Computed values

- reaction RhCp(CO)2* → RhCp(CO)* + CO* on Rh(211) precovered with 7.9 NH per nm², slab area 1.78 × 10⁻¹⁴ cm² per cell: harmonic transition-state theory on RPBE//rev-vdW-DF2 (remark: the barrier may be too high, as the path starts above the reactants' lowest state; may be too fast, as any rise to the separated fragments isn't counted) log10 γ (reaction probability per gas-phase collision with the surface, no blocking by the layer, 300 °C) -12.4
- reaction Al(N(CH3)2)3* → Al(N(CH3)2)2* + N(CH3)2* on Al-terminated θ-CuAl2(001) precovered with 2.2 hfac per nm², 1.83 nm² cell, hfac: hexafluoroacetylacetonate: harmonic transition-state theory on rev-vdW-DF2 (remark: this method missed its lab check on clean surfaces' barriers; the layer has a lower arrangement that the search missed; the surface itself rearranges; the layer rearranges into a higher form than its reference, and a lower one may exist; the search may have missed a lower arrangement of the layer; may be too fast, as any rise to the separated fragments isn't counted) log10 γ (reaction probability per gas-phase collision with the surface, no blocking by the layer, 300 °C) -12.8
- reaction Ni(CH2CHCH2)(Cp)* → Ni(cyclo[CCHCHCHCH])(CH2CHCH2)* + H* on Si-terminated NiSi2(111) precovered with 5.2 CH2CHCH2 per nm², slab area 1.15 × 10⁻¹⁴ cm² per cell: harmonic transition-state theory on optB88-vdW//rev-vdW-DF2 (remark: the same calculation in rev-vdW-DF2 missed its lab check on clean surfaces' barriers; the layer has a lower arrangement that the search missed; the saddle has no imaginary mode on a rigid slab; the surface itself rearranges; counts from the reactant's rearranged layer; the search may have missed a lower arrangement of the layer; a lower path may have been missed; may be too fast, as any rise to the separated fragments isn't counted) log10 γ (reaction probability per gas-phase collision with the surface, no blocking by the layer, 300 °C) -20.4
- the reaction SiH2I2* → SiHI2* + H* on Co/Si-terminated CoSi(100) precovered with 3.2 Me-amd per nm², 1.56 nm² cell, Me-amd: N,N'-dimethylacetamidinate: harmonic transition-state theory on RPBE//rev-vdW-DF2 (remark: the layer has a lower arrangement that the search missed; the barrier may be too low, as DFT didn't follow the whole path; any barrier to entering the layer is left out) log10 γ (reaction probability per gas-phase collision with the surface, no blocking by the layer, 300 °C) -26.2
- splitting of surface-bound HCHO into surface-bound CH2 and O on the molybdenum (110) surface already carrying 2.3 cyclopentadienyl ligands per square nanometer, slab area 1.75 × 10⁻¹⁴ cm² per cell: harmonic transition-state theory on optB88-vdW//rev-vdW-DF2 (remark: the same calculation in rev-vdW-DF2 missed its lab check on clean surfaces' barriers; any barrier to entering the layer is left out) log10 γ (reaction probability per gas-phase collision with the surface, no blocking by the layer, 300 °C) 0.0
- reaction SiH3N(CH3)2* → N(CH3)2* + SiH3* on Ru/Si-terminated CsCl-type RuSi(110) precovered with 4.1 N(CH3)2 per nm², slab area 0.97 × 10⁻¹⁴ cm² per cell: harmonic transition-state theory on optB88-vdW//rev-vdW-DF2 (remark: the same calculation in rev-vdW-DF2 missed its lab check on clean surfaces' barriers; the saddle has no imaginary mode on a rigid slab; the surface itself rearranges; the layer rearranges into a higher form than its reference, and a lower one may exist; may be too fast, as any rise to the separated fragments isn't counted; further bonds break past the saddle) log10 γ (reaction probability per gas-phase collision with the surface, no blocking by the layer, 300 °C) -13.5
- surface reaction SiH3CH3(a) → CH3(a) + SiH3(a) on Si-terminated TaSi2(10-12) with Ta preadsorbed at 17.7 atoms nm⁻², slab area 1.53 × 10⁻¹⁴ cm² per cell: harmonic transition-state theory on rev-vdW-DF2 (remark: this method missed its lab check on clean surfaces' barriers; the layer has a lower arrangement that the search missed; the barrier may be too high, as the path starts above the reactants' lowest state) log10 γ at 300 °C, γ = reaction probability per gas-surface collision 0.0
- the reaction HCOOH* → HCOO* + H* on Ru(0001) precovered with 9.8 O per nm², 1.02 nm² cell: harmonic transition-state theory on r²SCAN+rVV10//rev-vdW-DF2 (remark: the same calculation in rev-vdW-DF2 missed its lab check on clean surfaces' barriers; any barrier to entering the layer is left out) log10 γ (reaction probability per gas-phase collision with the surface, no blocking by the layer, 300 °C) -0.4
- reaction TiCpCl3* → TiCpCl2* + Cl* on Si-terminated C54-TiSi2(111) precovered with 8.8 Cl per nm², slab area 1.36 × 10⁻¹⁴ cm² per cell: harmonic transition-state theory on RPBE//rev-vdW-DF2 (remark: the layer has a lower arrangement that the search missed; the surface itself rearranges; counts from the reactant's rearranged layer; the top may be too high, as its layer is in a higher form than the reactant's; the search may have missed a lower arrangement of the layer; may include a further rebuilding of the surface; no saddle, and the path may rise further; may be too fast, as any rise to the separated fragments isn't counted) log10 γ (reaction probability per gas-phase collision with the surface, no blocking by the layer, 300 °C) -35.9
- Cl loss from adsorbed Al(CH3)2Cl to give Al(CH3)2* and Cl* on the Al/Sc termination of Al3Sc(111) after preadsorption of 5.2 I atoms nm⁻², slab area 1.16 × 10⁻¹⁴ cm² per cell: harmonic transition-state theory on optB88-vdW//rev-vdW-DF2 (remark: the same calculation in rev-vdW-DF2 missed its lab check on clean surfaces' barriers; the saddle has no imaginary mode on a rigid slab; any barrier to entering the layer is left out; may be too fast, as any rise to the separated fragments isn't counted) log10 γ (reaction probability per gas-phase collision with the surface, no blocking by the layer, 300 °C) -0.6
- SiHCl3* dissociation to SiHCl2* and Cl* on the Ni/Si-terminated NiSi(111) surface at a preadsorbed Ni coverage of 7.8 nm⁻², slab area 1.16 × 10⁻¹⁴ cm² per cell: harmonic transition-state theory on rev-vdW-DF2 (remark: this method missed its lab check on clean surfaces' barriers; only an estimate, as no saddle converged) log10 γ at 300 °C, γ = reaction probability per gas-surface collision 0.0
- reaction Si3H8* → SiH3SiHSiH3* + H* on Si-terminated Mo3Si(110) precovered with 3.0 CO per nm², slab area 1.35 × 10⁻¹⁴ cm² per cell: harmonic transition-state theory on r²SCAN+rVV10//rev-vdW-DF2 (remark: the same calculation in rev-vdW-DF2 missed its lab check on clean surfaces' barriers) log10 γ (reaction probability per gas-phase collision with the surface, no blocking by the layer, 300 °C) 0.0
- reaction SiH2I2* → SiHI2* + H* on Si-terminated PtSi(011) (axes b < a < c) precovered with 3.8 CH3 per nm², slab area 1.58 × 10⁻¹⁴ cm² per cell: harmonic transition-state theory on r²SCAN+rVV10//rev-vdW-DF2 (remark: the same calculation in rev-vdW-DF2 missed its lab check on clean surfaces' barriers; any barrier to entering the layer is left out) log10 γ (reaction probability per gas-phase collision with the surface, no blocking by the layer, 300 °C) -1.2
- reaction AlH(CH3)2* → AlH(CH3)* + CH3* on Al-terminated γ-TiAl(110) precovered with 3.7 CH3CH(CH3)O per nm², slab area 1.37 × 10⁻¹⁴ cm² per cell: harmonic transition-state theory on r²SCAN+rVV10//rev-vdW-DF2 (remark: the same calculation in rev-vdW-DF2 missed its lab check on clean surfaces' barriers; the layer rearranges into a higher form than its reference, and a lower one may exist; the search may have missed a lower arrangement of the layer; the barrier may be far too high, as the top wasn't joined to the reactant; any barrier to entering the layer is left out; no saddle, as the path falls straight to the products; the slab's lower magnetic state isn't used; further bonds break past the saddle) log10 γ (reaction probability per gas-phase collision with the surface, no blocking by the layer, 300 °C) -0.1
- reaction Ir(C2H4)2(Cp)* → Ir(cyclo[CCHCHCHCH])(C2H4)2* + H* on Ir(111) precovered with 5.0 O per nm², slab area 1.61 × 10⁻¹⁴ cm² per cell: harmonic transition-state theory on RPBE//rev-vdW-DF2 (remark: the barrier may be too low, as DFT didn't follow the whole path; any barrier to entering the layer is left out; no saddle, as the path falls straight to the products; may be too fast, as any rise to the separated fragments isn't counted) log10 γ (reaction probability per gas-phase collision with the surface, no blocking by the layer, 300 °C) -13.1
- NbBr5(a) → NbBr4(a) + Br(a) on Si-terminated NbSi2(10-12) predosed to a coverage of 16.9 Nb atoms/nm², slab area 1.53 × 10⁻¹⁴ cm² per cell: harmonic transition-state theory on r²SCAN+rVV10//rev-vdW-DF2 (remark: the same calculation in rev-vdW-DF2 missed its lab check on clean surfaces' barriers; the surface itself rearranges; counts from the reactant's rearranged layer; the layer is metastable; only an estimate, as no saddle converged; may be too fast, as any rise to the separated fragments isn't counted) log10 γ at 300 °C, γ = reaction probability per gas-surface collision 0.0